DFT results

Ga2SSe [R3m, rhombohedral], 2D slab, 2 layers by PBE+D3(BJ) (remark: doubtful) → valence band maximum below the vacuum level 6.0 eV